Simulation summary

Within DFT-PBEsol, CuSrAs (space group P63/mmc, no. 194) is found to have a ΔE_f of -0.81 eV/atom.

Within DFT-HSE06, InSbO4 (space group Cmcm, no. 63) is found to have a ρ of 5.658 g cm⁻³, a mean distance to the closest neighbouring atom of 1.902 angstrom, a lattice parameter a of 5.845 angstrom, a length of lattice vector b of 8.819 angstrom, a cell length c of 6.845 angstrom and a Sb-site bond length averaged over the 4 nearest neighbours of 1.873 angstrom. In the lab, InSbO4 (tetragonal, P42/mnm) shows a density of 6.89 g/cm³ (calculated from lattice parameters).

Within PET-OMAD-S (machine-learned potential), Li2ZrF6 (space group P-31m) is found to have an incompressibility of 58 GPa.

Within PET-MAD-S 1.6 (machine-learned potential), ZnPdSrAs2 (space group I-4m2, no. 119) is found to have a lowest ω_opt(Γ) (< 0 if imaginary) of 34.58 1/cm.